Simulation summary

Q: What does HSE06 give for Pb2ZrO6 [Pnnm, No. 58]?
A: The theoretical band gap is 1.74 eV.

Task: estimate the r2SCAN result for Hf3B4N [R-3m, No. 166].
Answer: theoretical band gap 0.00 eV

Q: What does r2SCAN give for Zr3ON3 [I-43m, No. 217]?
A: The theoretical band gap is 0.00 eV.

Task: estimate the HSE06 result for CaSi3F [P-3m1, No. 164].
Answer: theoretical band gap 1.50 eV

Q: What does HSE06 give for Tl2O [R-3m]?
A: The theoretical band gap is 1.00 eV.

Experiment gives TlInSe2 (I4/mcm) a band gap of 1.1 eV.
Q: What does HSE06 give for TlInSe2 [R-3m]?
A: The theoretical band gap is 0.51 eV.

In experiments on Bi2S3 (phase not stated), the band gap is 1.3 eV (direct, approximate).
Task: estimate the optB88-vdW result for Bi2S3 [P-3m1, No. 164].
Answer: theoretical band gap 0.78 eV

Q: What does HSE06 give for Cu2HgSiSe3S [Cm, No. 8]?
A: The theoretical band gap is 1.08 eV.

Q: What does HSE06 give for CaZnTaN3 [Cc, No. 9]?
A: The theoretical band gap is 3.94 eV.

Q: What does r2SCAN give for Ag2HgSiTe4 [I-4]?
A: The theoretical band gap is 0.68 eV.

Task: estimate the HSE06 result for ordered MgSe0.75S0.25 [R3m, No. 160].
Answer: theoretical band gap 3.69 eV

Task: estimate the r2SCAN result for Ca3La3In2 [R-3m, No. 166].
Answer: theoretical band gap 0.00 eV